* HfF4(100), ligand transfer F* + Ga(NMe2)3 → NMe2* + GaF(NMe2)2, which hands NMe2 to a top Hf atom (originally bonded to 6 F), 1.52 nm² cell: ωB97M-V//r²SCAN+rVV10 (remark: not checked against measurements) adsorption energy before reaction (negative if bound) -2.78 eV, reaction energy (from the separated reactants to the separated products) -0.01 eV, reaction energy (from the separated reactants to the adsorbed products, before desorption) -2.22 eV, desorption energy of the gaseous product 2.21 eV
* gaseous Rh(thd)(CO)2, name: dicarbonyl(2,2,6,6-tetramethyl-3,5-heptanedionato)rhodium: ωB97M-V//ωB97X-D3(BJ) Rh 4d share of the extra electron's orbital in the relaxed anion 38 %, C 2p share of the extra electron's orbital in the relaxed anion 26 %, O 2p share of the extra electron's orbital in the relaxed anion 15 %, C 2s share of the extra electron's orbital in the relaxed anion 13 %, share of the extra electron's orbital in the relaxed anion that lies outside the free atoms' occupied shells 6 %, root-mean-square radius of the extra electron's orbital in the relaxed anion 2.0 Å
* SiH2Br⁺ + F dissociation pathway of isolated SiH2FBr⁺: ωB97M-V//ωB97X-D3(BJ) (remark: not checked against measurements) dissociation energy at 0 K 3.45 eV
* amorphous InGaZnO4 of low density (4.75 g/cm³), O vacancy holding one H (charge 0; as H on metal; the missing O was bonded to 2 Ga and 1 Zn; nearest metals Zn at 1.7 Å, Ga at 1.7 Å, Ga at 2.7 Å, Ga at 3.6 Å and In at 3.8 Å): LAK on r²SCAN geometries (remark: not checked against measurements; a learned potential made the glass; it may ionize in a larger cell; this form is never the stable one in HSE06) standard deviation of the whole ESR pattern from In, Ga and H hyperfine splittings 88.7 mT, standard deviation of the whole ESR pattern from In, Ga and H hyperfine splittings (without the nucleus that adds most) 43.3 mT, participation ratio of the spin (as a share of a cell of about 170 atoms) 0.046
* MgIn [P4/mmm, no. 123]: PBEsol (remark: not checked against measurements) squared Drude plasma energy (along a) 97.9 eV², squared Drude plasma energy (along c) 83.2 eV²
* single Co atom on freestanding h-BN monolayer with a 21.8° tilt grain boundary of pentagon-heptagon (5-7) pairs containing N-N bonds: RPBE on r²SCAN+rVV10 geometries (remark: the same calculation in r2SCAN+rVV10 missed its lab check; the highest hop lies on one face, not in the crossing) energy relative to the free atom (at the transition state for passing through) 1.00 eV, energy relative to an adatom on the pristine sheet (at the transition state for passing through) 1.00 eV
* CoSi [P213], off-center H on Si's site: r2SCAN (remark: not checked against measurements; it's magnetic in only some functionals) formation energy relative to that of H's most stable site (extreme Co-rich limit, where a native defect costs no energy) 0.00 eV, formation energy relative to that of H's most stable site (extreme Si-rich limit, where a native defect costs no energy) 1.62 eV, formation energy relative to that of H's most stable site (chemical potentials midway between their two extremes) 0.49 eV
* α-Ti [P63/mmc], Ga migration by the vacancy mechanism, path: the lowest for long-range travel within one plane, on Ti's site, paired with a vacancy of Ti: r2SCAN (remark: a rival form or path lies close; the same calculation in PBEsol missed its lab check) lowest principal value of the saddle's elastic dipole less the ground state's orientation average (positive if it expands the crystal) -3.3 eV, middle principal value of the saddle's elastic dipole less the ground state's orientation average (positive if it expands the crystal) -2.6 eV, highest principal value of the saddle's elastic dipole less the ground state's orientation average (positive if it expands the crystal) 9.1 eV
* solid Rh(acac)(C2H4)2, molecular crystal, space group Pnma, 4 formula units per primitive cell: rev-vdW-DF2 (remark: this method missed its lab check on differences between like compounds) change in zero-point energy on sublimation -3.4 kJ/mol
* the Σ3 (11-1)/(-1-15)[1-10] asymmetric tilt grain boundary in rock-salt TaC: PBEsol (remark: not checked against measurements) grain boundary energy 2.092 J/m²
* (100)-oriented Si0.5Ge0.5 with a 2×1 surface whose dimer atoms each carry one F, etch step (*Si)2SiF2 → the surface without it + SiF2(g) (SiF2 leaving; once the site has reacted with 1 F2), at the Si that starts bonded to F at 1.59, F at 1.59, Si at 2.34 and Si at 2.34 Å, whose 2.34 Å bond breaks, 1.22 nm² cell: r²SCAN+rVV10 (remark: one random arrangement of the alloy) change in the cell's outward dipole (after the step, with any gaseous product gone, from the surface before the step) 0.05 e Å
* a vacancy of W in free-standing monolayer 2H-WS2: r²SCAN+rVV10 (remark: such values missed their lab check) transition level above valence band (-1/-2) 2.12 eV, transition level below conduction band (-1/-2) -0.15 eV, transition level relative to the vacuum level (-1/-2) -3.83 eV